Computed values

r2SCAN+rVV10//rev-vdW-DF2 run on Ni₂Si (dinickel silicide) (Pnma), (100) facet, outer planes as cut: Ni/Ni/Ni/Ni at depths of 0.0/0.6/1.1/1.7 Å, axes: 5.0 × 3.7 × 7.0 Å (remark: not checked against measurements) finished: work function = 4.5 eV; vs expt.: Ni2Si (Pnma): work function = 4.94 eV